DFT results

Formula & Space group & System & Functional & Remark & Surface energy [J/m2] & measured \\
\hline
CoCu3 & C2/c & (001) surface, 7.0 Å film & MEAM (force field) & - & 1.48 & - \\
PdS$_2$ (010) surface & Pbca & film 11.2 angstroms in thickness & PET-OMAD-S (machine-learned potential) & - & 0.68 & - \\
O$_4$PbRu (100) surface & P$\bar{4}$2$_1$m & film 4.7 angstroms in thickness & LDA & doubtful: it includes the strain energy of another functional's geometry & 0.75 & - \\
alpha-Pt$_2$Si (100) surface & - & film 5.9 angstroms in thickness & PET-OMat-S (machine-learned potential) & - & 1.46 & - \\
NiCu2Al & P3m1 & (11-20) surface, 6.7 Å film & EAM (force field) & - & 1.57 & - \\
Al$_4$CuRu (100) surface & P4/nmm & film 6.2 angstroms in thickness & PET-OMat-S (machine-learned potential) & - & 1.28 & - \\
PdPtZn$_2$ (001) surface & Cmcm & film 8.1 angstroms in thickness & PET-OMAD-S (machine-learned potential) & - & 1.55 & - \\
CoNiCu & Imm2 & (010) surface, 8.8 Å film & revPBE & doubtful: it includes the strain energy of another functional's geometry & 1.83 & - \\
MoNbW (010) surface & Fmm2 & film 4.5 angstroms in thickness & MACE-MPA-0 (machine-learned potential) & - & 2.56 & - \\
BiLa$_2$Sb (11$\bar{2}$0) surface & R$\bar{3}$m & film 6.9 angstroms in thickness & PBEsol & - & 1.05 & - \\
AgAu$_2$Pt$_3$ (100) surface & C2 & film 7.0 angstroms in thickness & r²SCAN & - & 1.23 & - \\
O$_4$TiV (100) surface & Cmmm & film 13.0 angstroms in thickness & PBE & - & 0.19 & - \\
CoIrNiSi$_6$ (11$\bar{2}$0) surface & P3m1 & film 3.9 angstroms in thickness & PBEsol & - & 1.63 & - \\
NbWO4 & Cmmm & (100) surface, 10.4 Å film & LDA & - & 1.90 & - \\
Sc4AlN5 & C2/m & (100) surface, 18.0 Å film & PBEsol & - & 3.61 & - \\
AuSn$_2$ (100) surface & Pbca & film 10.6 angstroms in thickness & PBE & - & 0.46 & - \\
O$_2$Ti(B) & C2/m & (110) facet, film 10.7 angstroms in thickness & Buckingham (force field) & - & 1.15 & TiO2 (rutile, P42/mnm): mean surface energy = 2.2 J/m² (surface enthalpy) \\
ferroelectric NNaO$_2$ (010) surface & - & film 13.7 angstroms in thickness & r²SCAN & doubtful: it includes the strain energy of another functional's geometry & 0.40 & - \\
fcc Fe (110) surface & Fm$\bar{3}$m & film 9.9 angstroms in thickness & PBE & - & 2.49 & Fe (γ, Fm-3m): mean surface energy = 2.15 J/m² (high temperature, near melting point) \\
hcp Hf (0001) surface & P6$_3$/mmc & film 17.7 angstroms in thickness & WC & doubtful: it includes the strain energy of another functional's geometry & 1.84 & - \\
ordered Hf$_{0.5}$Zr$_{0.5}$Si (010) surface & Pmc2$_1$ & film 5.2 angstroms in thickness & r²SCAN & doubtful: it includes the strain energy of another functional's geometry & 2.39 & - \\
ordered In$_{0.4}$Ga$_{0.2}$Al$_{0.4}$As (11$\bar{2}$0) surface & R3m & film 6.3 angstroms in thickness & PET-OMAD-S (machine-learned potential) & - & 0.64 & - \\
CaZrS3 & Pnma & (010) surface, 7.4 Å film & r2SCAN+D3(BJ) & doubtful: it includes the strain energy of another functional's geometry & 0.90 & - \\
Bi$_3$S$_2$SbTe$_4$ (010) surface & Cm & film 4.2 angstroms in thickness & PBE+D4 & doubtful: it includes the strain energy of another functional's geometry & 0.44 & - \\
AgLaO$_2$ (11$\bar{2}$0) surface & R$\bar{3}$m & film 7.6 angstroms in thickness & PBE+D3 & doubtful: it includes the strain energy of another functional's geometry & 0.98 & - \\
Cu (111) surface & Fm$\bar{3}$m & film 4.1 angstroms in thickness & LDA & doubtful: it includes the strain energy of another functional's geometry & 1.76 & Cu (Fm-3m): mean surface energy = 1.7 J/m² (approximate, solid-vapour) \\
Pb4GeSeTe4 & R3m & (11-20) surface, 4.4 Å film & PBEsol & - & 0.25 & - \\
gamma-N$_5$P$_3$ (100) surface & - & film 3.9 angstroms in thickness & PBEsol & doubtful: it includes the strain energy of another functional's geometry & 2.73 & - \\
L12 Fe$_3$Ni (111) surface & - & film 8.3 angstroms in thickness & PBEsol & doubtful: it includes the strain energy of another functional's geometry & 2.49 & - \\
α-Bi$_2$Pd (010) surface & - & film 8.5 angstroms in thickness & PBEsol & - & 0.77 & - \\
GaInS$_3$ (001) surface & C2/m & film 14.0 angstroms in thickness & PBEsol & - & 0.68 & - \\
L12 Pt3Mn & Pm-3m & (111) surface, 4.5 Å film & PBE & - & 1.64 & - \\